Simulation summary

At the PET-MAD-S 1.6 (machine-learned potential) level, tetragonal BiLa4Sb (I4mm, tetragonal) shows an average volume per atom of 33.5 Å3/atom. According to DFT-PBE, a two-dimensional (2D) nanosheet of orthorhombic AlCrO2Cl2 (Pmm2, orthorhombic) (thickness 1 layer) (remark: doubtful) has an electron affinity of 4.69 eV. According to DFT-PBEsol, the (101) facet of tetragonal Al4CuPt (P4/mmm, tetragonal) (film 6.7 angstroms in thickness) has a work function φ of 4.27 eV. At the optB88-vdW level, the (11-20) surface of SrZn2As2 (P-3m1) (4.3 Å film) shows an E_vac − E_VBM of 4.29 eV. According to DFT-PBEsol, the (11-20) surface of InGaAsSb (P3m1) (4.3 Å film) has an electron affinity of 3.74 eV. At the PET-MAD-S 1.6 (machine-learned potential) level, monoclinic Ge2BiSbTe4Se (Cm, monoclinic) (remark: doubtful: the cell and its end members may not have kept one structure) shows a Ge2BiSbTe5–Ge2BiSbSe5 mixing energy (Cm endmembers as reference) of 0.981 meV atom⁻¹. At the AM05 level, the (10-10) facet of rhombohedral CuAl (R-3m, rhombohedral) (film 4.8 angstroms in thickness) shows a work function φ of 4.25 eV. At the DFT-PBE level, the (10-10) facet of hexagonal ZnCo (P6/mmm, hexagonal) (film 11.3 angstroms in thickness) shows a computed band gap Eg of 0.00 eV. According to DFT-r2SCAN, Y2Sc3AlN6 (C2/m) has an average volume per atom of 12.0 Å3/atom. At the DFT-PBE level, the (11-20) facet of trigonal In2CO (P3m1, trigonal) (film 5.5 angstroms in thickness) shows a mean nearest-neighbor separation of 2.160 angstrom, a film thickness (nucleus to nucleus) of 4.119 angstrom and a min. internuclear distance of 2.134 angstrom. According to TPSS, the (001) facet of rock-salt lead(II) telluride (film 12.9 angstroms in thickness) (remark: doubtful: the k-points may have missed a band edge, or a crossing of bands) has an E_vac − E_VBM of 4.58 eV. In experiments on PbTe (Fm-3m), the ionisation energy is 5 eV (sum of gap and electron affinity). According to DFT-PBEsol, orthorhombic SnGeSi2O8 (Cmm2, orthorhombic) has a computed width of the largest electronic gap close to EF of 2.393 eV and a computed gap between the highest occupied and lowest unoccupied levels of 2.393 eV.